Relaxed structures from a DFT study of interstitial O near the interface of SiO2 on the polar faces of 4H-SiC (model 3)

They can include metastable forms and reference structures, such as a clean host or a free molecule. Learned potentials proposed many of the starting structures, and made any amorphous part.

A periodic cell (C91H8O63Si119, charge -2), relaxed in r2SCAN:
281
Lattice="11.0972 0 0 -0.4268 11.089 0 -0.2774 0.1456 26.3739" pbc="T T T"
C 4.122 4.5 0.591
C 3.271 7.488 0.57
C 0.036 0.057 0.724
C 8.03 0.791 0.656
C 5.029 1.528 0.676
C 1.958 2.188 0.725
C 10.126 3.014 0.704
C 7.131 3.765 0.659
C 1.152 5.225 0.72
C 6.311 6.71 0.732
C 5.509 9.648 0.654
C 9.296 5.968 0.771
C 0.33 8.176 0.767
C 8.507 8.988 0.8
C 2.414 10.412 0.819
Si 3.715 2.752 1.224
Si 9.771 1.268 1.267
Si 6.734 2.029 1.304
Si 0.724 3.5 1.315
Si 8.847 4.244 1.31
Si 5.85 4.984 1.296
Si 2.861 5.742 1.258
Si 8.026 7.205 1.327
Si 5.013 7.942 1.286
Si 4.187 10.889 1.27
Si -0.106 6.459 1.356
Si 2.025 8.662 1.363
Si 10.227 9.449 1.391
Si 7.173 10.186 1.362
Si 1.625 0.55 1.602
C 3.723 2.759 3.143
C 9.728 1.277 3.182
C 6.726 2.022 3.184
C 0.745 3.497 3.196
C 8.851 4.236 3.192
C 5.861 4.98 3.174
C 2.884 5.731 3.157
C -0.101 6.461 3.229
C 8.011 7.218 3.203
C 5.01 7.942 3.168
C 2.037 8.669 3.239
C 7.163 10.165 3.224
C 4.169 10.891 3.174
C 10.172 9.431 3.253
C 1.613 0.549 3.385
Si 6.3 0.299 3.844
Si 8.439 2.51 3.832
Si 5.435 3.257 3.815
Si 2.454 3.996 3.814
Si 10.565 4.731 3.843
Si 7.578 5.477 3.83
Si 4.587 6.219 3.819
Si 6.72 8.432 3.843
Si 3.747 9.17 3.845
Si 3.342 1.046 3.878
Si 0.311 1.797 3.9
Si 1.608 6.946 3.869
Si 9.72 7.703 3.864
Si 0.759 9.892 3.93
Si 8.879 10.654 3.87
C 6.302 0.295 5.73
C 8.436 2.509 5.723
C 5.443 3.255 5.709
C 2.46 3.986 5.698
C 10.569 4.725 5.715
C 7.583 5.475 5.72
C 4.6 6.219 5.695
C 1.611 6.951 5.748
C 9.706 7.707 5.733
C 6.716 8.429 5.728
C 3.752 9.177 5.719
C 3.33 1.04 5.758
C 0.319 1.792 5.772
C 0.748 9.913 5.782
C 8.868 10.648 5.754
Si 5.869 4.988 6.349
Si 1.604 0.554 6.407
Si 9.716 1.283 6.387
Si 6.725 2.021 6.351
Si 3.737 2.77 6.368
Si 0.759 3.522 6.398
Si 8.869 4.24 6.356
Si 2.904 5.704 6.352
Si -0.124 6.457 6.359
Si 8.006 7.206 6.369
Si 5.005 7.934 6.385
Si 2.046 8.697 6.384
Si 10.147 9.41 6.425
Si 7.158 10.146 6.374
Si 4.174 10.888 6.383
C 6.726 2.015 8.231
C 3.744 2.747 8.248
C 8.863 4.225 8.235
C 5.889 4.976 8.232
C 2.975 5.635 8.17
C -0.228 6.436 8.168
C 7.984 7.208 8.25
C 2.07 8.815 8.193
C 1.599 0.582 8.297
C 9.72 1.28 8.26
C 0.767 3.539 8.277
C 4.985 7.927 8.262
C 10.157 9.408 8.306
C 7.157 10.137 8.259
C 4.186 10.901 8.262
Si 7.165 3.745 8.834
Si 8.014 0.776 8.861
Si 5.013 1.527 8.869
Si 2.027 2.308 8.915
Si 10.169 3.011 8.874
Si 4.175 4.468 8.86
Si 1.203 5.365 8.934
Si 9.265 5.971 8.852
Si 6.282 6.724 8.866
Si 3.178 7.41 8.944
Si 8.461 8.913 8.918
Si 5.438 9.634 8.883
Si 2.465 10.435 8.89
Si 10.565 11.127 8.928
Si 0.417 8.111 8.954
O 1.591 6.964 9.454
C 8.004 0.769 10.74
C 7.165 3.752 10.704
C 4.998 1.53 10.759
C 2.045 2.274 10.838
C 10.145 2.985 10.764
C 4.152 4.482 10.775
C 9.317 5.982 10.76
C 6.327 6.714 10.756
C 8.448 8.91 10.846
C 5.45 9.652 10.78
C 2.457 10.404 10.807
C 10.978 0.07 10.854
C 1.158 5.162 10.888
C 3.373 7.449 10.909
C 0.288 8.258 10.944
Si 6.723 2.021 11.283
Si 8.887 4.25 11.307
Si 5.873 4.986 11.303
Si 1.609 0.546 11.438
Si 9.667 1.294 11.427
Si 8.032 7.157 11.432
Si 5.055 7.924 11.428
Si 7.154 10.139 11.392
Si 4.168 10.883 11.387
Si 3.759 2.778 11.458
Si 0.735 3.481 11.45
Si 2.869 5.701 11.48
Si -0.076 6.478 11.47
Si 2.05 8.687 11.501
Si 10.131 9.454 11.553
C 6.718 2 13.1
C 8.91 4.259 13.14
C 5.858 4.989 13.13
C 1.607 0.581 13.338
C 0.706 3.494 13.341
C 5.056 7.89 13.312
C 7.143 10.118 13.282
C 4.189 10.881 13.283
C 9.613 1.304 13.37
C -0.064 6.485 13.414
C 8.033 7.114 13.38
C 3.793 2.78 13.46
C 2.873 5.671 13.472
C 2.086 8.724 13.464
C 10.141 9.475 13.533
Si 6.318 0.337 13.773
Si 3.361 1.022 13.919
Si 0.24 1.781 13.869
Si 8.286 2.659 13.861
Si 5.647 3.303 13.891
Si 10.52 4.756 13.896
Si 7.54 5.271 13.882
Si 4.64 6.144 13.873
Si 6.756 8.36 13.872
Si 1.651 6.991 14.045
Si 9.718 7.684 14.039
Si 3.86 9.16 13.98
Si 8.774 10.674 14.025
Si 2.391 3.911 14.06
Si 0.807 9.989 14.087
C 7.166 3.732 15.115
O 6.413 0.559 15.4
O 0.104 1.822 15.493
O 10.224 4.817 15.543
O 4.875 5.947 15.497
H 9.691 7.642 15.526
O 6.736 8.281 15.509
O 3.425 0.852 15.553
O 4.23 9.146 15.628
O 2.054 3.628 15.712
O 1.755 7.178 15.7
O 1.018 10.24 15.747
O 8.439 10.717 15.668
H 7.175 3.726 16.2
Si 1.021 2.629 16.54
Si 5.558 8.757 16.511
Si 7.079 11.125 16.46
Si 2.408 0.168 16.601
Si 10.53 4.863 17.117
Si 4.725 6.059 17.082
Si 1.867 6.741 17.242
O 6.285 9.974 17.312
O 1.722 1.44 17.375
O 7.855 1.237 17.476
O 0.003 3.405 17.54
O 3.195 5.884 17.523
O 5.232 7.54 17.534
O 0.61 5.838 17.564
O 5.52 4.867 17.82
O 2.747 10.534 17.823
O 9.333 5.478 18.037
O 1.826 7.853 18.425
Si 7.579 1.675 18.976
O 7.035 3.193 19.078
Si 5.716 4.116 19.229
Si 9.637 6.258 19.447
O 10.507 7.647 19.442
Si 2.587 10.529 19.426
O 4.459 3.182 19.649
O 6.507 0.688 19.709
Si 0.913 8.221 19.718
O 8.982 1.592 19.786
O 1.156 9.835 19.837
O 3.828 9.606 19.937
O 8.183 6.656 20.017
O 3.076 0.929 20.084
O 5.954 5.24 20.367
O 10.436 5.171 20.369
O 5.912 7.899 20.514
Si 3.845 2.18 20.776
Si 6.777 6.564 20.794
Si 4.783 8.931 21.049
O 1.365 7.636 21.173
Si 6.269 0.606 21.322
Si 9.047 1.685 21.391
O 5.026 1.56 21.701
O 2.904 3.039 21.764
O 9.4 3.187 21.825
Si 10.352 4.488 21.828
O 5.563 10.166 21.774
O 10.129 0.661 21.998
O 7.603 1.228 21.995
O 3.836 8.089 22.042
O 2.768 5.686 22.085
Si 2.47 7.268 22.299
O 7.109 6.402 22.373
O 0.68 4.119 22.465
Si 2.284 4.244 22.638
O 9.641 5.563 22.779
O 8.737 9.64 23.238
Si 8.254 6.003 23.434
Si 9.501 11.058 23.441
O 2.015 7.601 23.852
O -0.125 11.017 24.099
O 2.705 4.187 24.211
O 8.672 7.288 24.299
O 9.028 0.839 24.449
Si 8.052 8.748 24.409
O 7.762 4.912 24.484
O 6.446 8.62 24.492
O 7.141 2.432 24.644
O 5.277 4.135 24.589
O 5.965 11.104 24.645
O 4.072 6.406 24.733
O 3.963 9.111 24.663
Si 3.169 7.735 25.049
Si 3.919 4.826 25.11
Si 7.592 0.996 25.186
Si 6.753 3.875 25.192
Si 5.385 9.677 25.182
Si 0.824 0.392 25.553
O 1.367 1.966 25.673
O 8.528 9.454 25.769
O 1.748 10.547 25.763
H 4.761 1.658 25.952
H 9.876 3.179 25.98
H 0.823 5.37 25.995
H 6.051 6.847 26.011
H 0.054 8.332 26.044
H 9.059 6.125 26.058

A periodic cell (C91H8O63Si119), relaxed in r2SCAN:
281
Lattice="11.0972 0 0 -0.4268 11.089 0 -0.2774 0.1456 26.3739" pbc="T T T"
C 8.033 0.788 0.646
C 4.128 4.496 0.574
C 3.276 7.485 0.563
C 5.512 9.646 0.646
C 0.039 0.053 0.72
C 5.035 1.524 0.662
C 1.959 2.186 0.713
C 10.125 3.01 0.697
C 7.137 3.761 0.651
C 1.153 5.221 0.706
C 6.315 6.707 0.728
C 9.296 5.962 0.764
C 0.331 8.173 0.757
C 8.508 8.984 0.792
C 2.418 10.412 0.81
Si 9.771 1.262 1.25
Si 3.72 2.749 1.194
Si 2.866 5.737 1.229
Si 4.192 10.886 1.249
Si 6.739 2.026 1.284
Si 0.721 3.497 1.295
Si 8.848 4.24 1.298
Si 5.854 4.979 1.274
Si -0.107 6.455 1.332
Si 8.031 7.202 1.312
Si 5.016 7.941 1.267
Si 2.028 8.66 1.337
Si 7.174 10.186 1.343
Si 10.227 9.446 1.375
Si 1.627 0.549 1.587
C 3.728 2.753 3.122
C 2.884 5.724 3.138
C 9.728 1.275 3.178
C 6.728 2.02 3.177
C 0.738 3.495 3.187
C 8.855 4.234 3.195
C 5.864 4.975 3.162
C -0.102 6.457 3.215
C 8.02 7.213 3.2
C 5.014 7.941 3.161
C 2.037 8.67 3.222
C 7.165 10.166 3.215
C 4.172 10.89 3.165
C 10.171 9.424 3.252
C 1.615 0.549 3.376
Si 6.301 0.298 3.827
Si 8.439 2.508 3.82
Si 5.436 3.254 3.793
Si 2.454 3.98 3.77
Si 10.566 4.735 3.835
Si 7.577 5.473 3.815
Si 4.589 6.211 3.783
Si 1.605 6.943 3.821
Si 6.733 8.433 3.811
Si 3.745 9.172 3.816
Si 3.346 1.045 3.857
Si 0.309 1.793 3.881
Si 9.727 7.694 3.855
Si 0.759 9.894 3.9
Si 8.878 10.652 3.852
C 6.301 0.294 5.726
C 8.437 2.512 5.723
C 5.441 3.255 5.701
C 2.453 3.958 5.656
C 10.575 4.739 5.737
C 7.578 5.474 5.718
C 4.593 6.211 5.672
C 1.608 6.95 5.706
C 6.741 8.431 5.701
C 3.744 9.177 5.708
C 8.868 10.647 5.75
C 3.331 1.038 5.751
C 0.317 1.786 5.767
C 9.724 7.692 5.753
C 0.743 9.917 5.765
Si 2.877 5.67 6.247
Si 6.723 2.023 6.341
Si 3.739 2.767 6.35
Si 8.866 4.244 6.349
Si 5.863 4.984 6.332
Si 5.039 7.94 6.292
Si 2.021 8.692 6.318
Si 1.609 0.554 6.389
Si 9.713 1.284 6.375
Si 0.759 3.509 6.368
Si -0.086 6.464 6.374
Si 8.012 7.198 6.356
Si 10.143 9.414 6.398
Si 7.158 10.149 6.358
Si 4.173 10.891 6.368
C 2.871 5.654 8.078
C 6.719 2.022 8.229
C 3.731 2.771 8.243
C 8.873 4.252 8.235
C 5.857 4.99 8.231
C 8.013 7.203 8.248
C 5.035 7.943 8.178
C 2.025 8.707 8.186
C 1.608 0.549 8.292
C 9.717 1.281 8.255
C 0.766 3.513 8.268
C -0.074 6.477 8.28
C 10.155 9.415 8.297
C 7.156 10.137 8.254
C 4.165 10.89 8.261
Si 3.3 7.412 8.51
Si 7.153 3.76 8.838
Si 10.991 0.056 8.928
Si 8.007 0.783 8.861
Si 5 1.538 8.873
Si 2.039 2.28 8.92
Si 10.151 3.007 8.875
Si 4.133 4.504 8.871
Si 1.214 5.243 8.906
Si 9.307 5.984 8.884
Si 6.298 6.717 8.866
Si 0.361 8.198 8.941
Si 8.449 8.915 8.919
Si 5.44 9.651 8.881
Si 2.461 10.389 8.909
O 3.031 7.029 10.024
C 7.997 0.775 10.736
C 7.153 3.767 10.707
C 10.979 0.068 10.844
C 4.987 1.538 10.765
C 2.039 2.286 10.838
C 10.147 3 10.76
C 4.119 4.511 10.803
C 1.197 5.239 10.849
C 9.32 5.994 10.775
C 6.296 6.731 10.76
C 8.456 8.909 10.84
C 5.438 9.643 10.782
C 2.449 10.393 10.828
C 0.363 8.22 10.886
Si 6.716 2.029 11.29
Si 8.879 4.256 11.321
Si 5.855 4.995 11.323
C 3.296 7.452 11.332
Si 9.663 1.299 11.428
Si 0.739 3.517 11.438
Si 7.155 10.143 11.399
Si 4.165 10.89 11.41
Si 1.599 0.559 11.455
Si 3.75 2.783 11.486
Si -0.071 6.483 11.477
Si 8.02 7.167 11.451
Si 5.07 7.945 11.526
Si 10.151 9.442 11.526
Si 2.858 5.656 11.676
Si 2.009 8.755 11.672
C 6.711 2.007 13.102
C 8.906 4.267 13.148
C 5.844 4.997 13.146
C 1.594 0.588 13.346
C 0.708 3.518 13.329
C 7.137 10.122 13.279
C 4.184 10.886 13.304
C 9.607 1.31 13.352
C -0.059 6.499 13.401
C 8.024 7.121 13.389
C 5.056 7.902 13.386
C 3.783 2.777 13.488
C 10.143 9.472 13.497
C 2.856 5.634 13.616
C 2.056 8.757 13.58
Si 6.319 0.345 13.789
Si 0.228 1.797 13.861
Si 8.282 2.663 13.867
Si 5.642 3.304 13.91
Si 10.517 4.771 13.908
Si 7.532 5.272 13.899
Si 4.645 6.142 13.947
Si 6.763 8.373 13.918
Si 3.346 1.021 13.95
Si 9.715 7.692 14.035
Si 8.772 10.681 14.011
Si 2.375 3.889 14.14
Si 1.631 6.995 14.13
Si 3.86 9.182 14.054
Si 0.772 10.014 14.145
C 7.165 3.732 15.123
O 6.434 0.567 15.407
O 0.061 1.83 15.476
O 10.245 4.864 15.544
O 4.952 5.961 15.544
H 9.704 7.661 15.517
O 6.762 8.307 15.547
O 3.377 0.828 15.576
O 8.455 10.722 15.648
O 4.25 9.169 15.681
O 2.009 3.585 15.758
O 1.682 7.189 15.769
O 0.928 10.275 15.788
H 7.174 3.727 16.208
Si 7.111 11.145 16.473
Si 2.354 0.168 16.645
Si 0.945 2.608 16.574
Si 5.588 8.78 16.563
Si 10.511 4.872 17.138
Si 4.761 6.079 17.133
Si 1.859 6.72 17.304
O 6.321 10.003 17.336
O 1.651 1.429 17.407
O 7.899 1.262 17.467
O -0.108 3.375 17.534
O 3.219 5.899 17.512
O 0.651 5.751 17.62
O 5.258 7.564 17.576
O 2.703 10.521 17.84
O 5.55 4.889 17.863
O 9.318 5.538 18.014
O 1.814 7.827 18.479
Si 7.61 1.683 18.979
O 7.059 3.198 19.078
Si 5.734 4.106 19.259
Si 9.608 6.276 19.454
O 10.483 7.659 19.452
Si 2.574 10.524 19.452
O 4.473 3.162 19.635
O 6.538 0.687 19.696
O 9.011 1.602 19.786
Si 0.886 8.218 19.759
O 3.834 9.613 19.928
O 1.15 9.826 19.873
O 8.153 6.66 20.02
O 3.067 0.93 20.086
O 10.402 5.163 20.347
O 5.959 5.206 20.42
O 5.87 7.866 20.532
Si 3.854 2.173 20.773
Si 6.76 6.552 20.821
Si 4.77 8.933 21.056
O 1.318 7.618 21.21
Si 6.287 0.598 21.308
Si 9.063 1.687 21.392
O 5.038 1.545 21.687
O 2.926 3.046 21.758
O 9.412 3.185 21.843
Si 10.355 4.492 21.816
O 5.58 10.158 21.763
O 10.143 0.655 21.993
O 7.618 1.222 21.989
O 2.792 5.699 22.086
O 3.794 8.133 22.054
Si 2.454 7.271 22.309
O 0.695 4.138 22.433
O 7.115 6.414 22.397
Si 2.296 4.253 22.619
O 9.656 5.575 22.77
O 8.737 9.632 23.233
Si 8.273 6.004 23.437
Si 9.507 11.048 23.428
O 2.005 7.588 23.87
O -0.122 10.997 24.094
O 2.711 4.191 24.2
O 8.684 7.282 24.32
O 9.041 0.83 24.448
Si 8.059 8.741 24.403
O 7.793 4.902 24.487
O 6.452 8.61 24.496
O 7.145 2.425 24.639
O 5.293 4.142 24.578
O 5.97 11.099 24.638
O 4.089 6.411 24.733
O 3.962 9.114 24.665
Si 3.174 7.732 25.038
Si 3.929 4.828 25.084
Si 7.6 0.989 25.167
Si 6.768 3.874 25.174
Si 5.39 9.673 25.165
Si 0.824 0.389 25.536
O 1.359 1.966 25.666
O 8.53 9.455 25.767
O 1.752 10.552 25.759
H 4.774 1.65 25.937
H 9.869 3.176 25.972
H 0.821 5.363 25.981
H 6.058 6.85 26.006
H 0.05 8.331 26.032
H 9.052 6.116 26.05

A periodic cell (C91H8O63Si119), relaxed in r2SCAN:
281
Lattice="11.0972 0 0 -0.4268 11.089 0 -0.2774 0.1456 26.3739" pbc="T T T"
C 8.034 0.792 0.643
C 4.127 4.497 0.578
C 3.276 7.485 0.563
C 5.511 9.647 0.645
C 0.04 0.054 0.723
C 5.033 1.527 0.666
C 1.96 2.186 0.721
C 10.129 3.011 0.702
C 7.137 3.762 0.651
C 1.154 5.22 0.711
C 6.315 6.707 0.725
C 9.3 5.961 0.761
C 0.331 8.172 0.758
C 8.51 8.985 0.789
C 2.418 10.412 0.812
Si 3.719 2.751 1.203
Si 2.865 5.737 1.232
Si 4.192 10.888 1.249
Si 9.773 1.264 1.251
Si 6.739 2.027 1.285
Si 0.724 3.497 1.305
Si 8.849 4.24 1.298
Si 5.854 4.98 1.274
Si -0.105 6.454 1.335
Si 8.034 7.2 1.304
Si 5.016 7.941 1.266
Si 2.027 8.659 1.339
Si 7.176 10.189 1.337
Si 10.228 9.446 1.376
Si 1.627 0.547 1.592
C 3.725 2.757 3.133
C 2.883 5.725 3.141
C 9.73 1.277 3.179
C 6.728 2.021 3.178
C 0.743 3.496 3.199
C 8.855 4.234 3.195
C 5.864 4.976 3.162
C -0.099 6.456 3.219
C 8.024 7.211 3.189
C 5.015 7.941 3.16
C 2.035 8.667 3.224
C 7.168 10.171 3.205
C 4.171 10.892 3.165
C 10.173 9.424 3.253
C 1.615 0.548 3.382
Si 6.301 0.297 3.825
Si 8.439 2.508 3.82
Si 5.437 3.255 3.797
Si 2.456 3.989 3.787
Si 10.565 4.734 3.839
Si 7.577 5.475 3.813
Si 4.587 6.209 3.784
Si 1.607 6.941 3.829
Si 6.743 8.436 3.794
Si 3.742 9.174 3.813
Si 3.345 1.047 3.862
Si 0.31 1.793 3.886
Si 9.728 7.693 3.853
Si 0.761 9.892 3.906
Si 8.879 10.654 3.85
C 6.3 0.292 5.725
C 8.434 2.51 5.723
C 5.44 3.255 5.704
C 2.456 3.976 5.685
C 10.571 4.737 5.739
C 7.576 5.475 5.716
C 4.589 6.21 5.673
C 1.607 6.946 5.719
C 6.76 8.437 5.669
C 3.74 9.176 5.702
C 8.87 10.649 5.747
C 3.33 1.041 5.755
C 0.318 1.786 5.771
C 9.724 7.691 5.75
C 0.747 9.912 5.776
Si 5.063 7.948 6.246
Si 6.72 2.02 6.342
Si 8.86 4.242 6.349
Si 5.861 4.986 6.334
Si 2.879 5.689 6.29
Si 2.023 8.683 6.331
Si 1.61 0.552 6.393
Si 9.711 1.284 6.376
Si 3.74 2.769 6.357
Si 0.755 3.51 6.373
Si -0.094 6.461 6.375
Si 8.011 7.2 6.351
Si 10.14 9.413 6.398
Si 7.16 10.147 6.352
Si 4.171 10.887 6.368
C 5.077 7.953 8.077
C 6.713 2.017 8.229
C 3.728 2.773 8.249
C 8.864 4.247 8.235
C 5.851 4.991 8.234
C 2.865 5.693 8.166
C 8.01 7.202 8.245
C 2.015 8.679 8.218
C 7.155 10.136 8.249
C 1.605 0.542 8.294
C 9.712 1.278 8.255
C 0.761 3.511 8.27
C -0.091 6.47 8.278
C 10.147 9.414 8.296
C 4.158 10.88 8.261
Si 3.344 7.441 8.509
Si 7.144 3.755 8.839
Si 10.985 0.053 8.929
Si 8.001 0.777 8.862
Si 4.995 1.53 8.875
Si 2.036 2.275 8.92
Si 10.141 3.003 8.875
Si 4.136 4.502 8.888
Si 1.187 5.241 8.908
Si 9.292 5.979 8.884
Si 6.29 6.728 8.859
Si 0.336 8.19 8.941
Si 8.44 8.912 8.92
Si 5.438 9.633 8.87
Si 2.456 10.379 8.916
O 3.772 7.478 10.041
C 7.986 0.762 10.738
C 7.143 3.757 10.707
C 10.971 0.062 10.844
C 4.978 1.524 10.765
C 2.033 2.276 10.836
C 10.135 2.991 10.758
C 4.115 4.503 10.804
C 1.176 5.235 10.829
C 9.306 5.985 10.776
C 6.294 6.729 10.771
C 8.442 8.904 10.841
C 5.422 9.62 10.788
C 2.442 10.374 10.829
C 0.328 8.214 10.88
Si 6.708 2.018 11.291
Si 8.867 4.248 11.321
Si 5.854 4.996 11.325
Si 9.652 1.289 11.428
Si 0.727 3.505 11.426
C 3.243 7.408 11.356
Si 7.137 10.128 11.405
Si 4.16 10.871 11.41
Si 1.594 0.547 11.454
Si 3.746 2.773 11.484
Si -0.093 6.479 11.475
Si 8.009 7.161 11.459
Si 5.032 7.919 11.547
Si 10.13 9.439 11.525
Si 1.982 8.729 11.647
Si 2.829 5.627 11.652
C 6.707 2 13.103
C 8.902 4.259 13.147
C 5.844 4.992 13.148
C 1.593 0.582 13.343
C 0.706 3.517 13.317
C 7.139 10.116 13.287
C 4.182 10.876 13.304
C 9.605 1.306 13.352
C -0.061 6.491 13.398
C 8.03 7.114 13.399
C 5.087 7.899 13.414
C 3.78 2.773 13.482
C 10.141 9.467 13.498
C 2.855 5.642 13.584
C 2.055 8.741 13.562
Si 6.317 0.337 13.792
Si 3.346 1.014 13.946
Si 0.228 1.794 13.855
Si 8.278 2.656 13.868
Si 5.641 3.299 13.91
Si 10.512 4.764 13.904
Si 7.532 5.267 13.903
Si 4.65 6.145 13.945
Si 6.776 8.369 13.94
Si 9.718 7.686 14.038
Si 8.77 10.678 14.016
Si 2.375 3.89 14.123
Si 1.628 6.99 14.12
Si 3.869 9.168 14.052
Si 0.775 10.005 14.136
C 7.163 3.726 15.124
O 6.429 0.563 15.409
O 0.065 1.836 15.469
O 10.24 4.857 15.54
O 4.922 5.937 15.546
H 9.72 7.657 15.521
O 3.38 0.83 15.572
O 6.783 8.307 15.571
O 2.011 3.596 15.743
O 4.252 9.167 15.684
O 8.453 10.726 15.653
O 1.699 7.175 15.759
O 0.94 10.267 15.78
H 7.171 3.718 16.209
Si 7.105 11.143 16.477
Si 2.359 0.167 16.639
Si 0.953 2.614 16.565
Si 5.589 8.776 16.568
Si 10.508 4.872 17.134
Si 4.751 6.07 17.136
Si 1.859 6.72 17.301
O 6.313 10.005 17.344
O 1.657 1.432 17.396
O 7.89 1.265 17.469
O -0.095 3.38 17.53
O 3.212 5.893 17.53
O 0.639 5.765 17.611
O 5.252 7.555 17.574
O 2.702 10.524 17.839
O 5.546 4.882 17.864
O 9.314 5.529 18.014
O 1.81 7.834 18.469
Si 7.605 1.683 18.982
O 7.056 3.198 19.087
Si 5.731 4.105 19.264
O 10.482 7.655 19.45
Si 9.607 6.272 19.452
Si 2.571 10.524 19.451
O 4.47 3.162 19.642
O 6.533 0.687 19.699
O 9.008 1.598 19.786
Si 0.885 8.218 19.753
O 3.83 9.611 19.929
O 1.146 9.827 19.87
O 8.152 6.657 20.018
O 3.065 0.93 20.089
O 10.402 5.161 20.347
O 5.954 5.21 20.42
O 5.872 7.871 20.526
Si 3.851 2.172 20.778
Si 6.759 6.554 20.818
Si 4.769 8.932 21.054
O 1.322 7.618 21.203
Si 6.284 0.597 21.312
Si 9.061 1.685 21.392
O 5.036 1.544 21.692
O 2.921 3.043 21.764
O 9.407 3.185 21.841
Si 10.351 4.491 21.816
O 5.576 10.157 21.765
O 10.145 0.658 21.993
O 7.617 1.219 21.991
O 2.787 5.695 22.087
O 3.797 8.126 22.052
Si 2.454 7.269 22.306
O 0.69 4.136 22.437
O 7.113 6.42 22.395
Si 2.291 4.25 22.622
O 9.651 5.574 22.768
O 8.742 9.634 23.232
Si 8.27 6.008 23.435
Si 9.509 11.051 23.428
O 2.006 7.589 23.867
O -0.119 11.004 24.096
O 2.706 4.191 24.203
O 8.685 7.284 24.318
O 9.042 0.832 24.447
Si 8.062 8.743 24.402
O 7.785 4.909 24.487
O 6.456 8.615 24.497
O 7.147 2.43 24.636
O 5.288 4.137 24.582
O 5.969 11.103 24.638
O 4.087 6.409 24.734
O 3.963 9.112 24.663
Si 3.174 7.732 25.036
Si 3.925 4.826 25.087
Si 7.601 0.993 25.165
Si 6.765 3.876 25.174
Si 5.39 9.675 25.164
Si 0.826 0.391 25.54
O 1.362 1.967 25.674
O 8.538 9.456 25.766
O 1.752 10.551 25.762
H 4.769 1.658 25.941
H 9.879 3.179 25.977
H 0.82 5.358 25.986
H 9.063 6.109 26.047
H 6.055 6.848 26.004
H 0.049 8.328 26.034
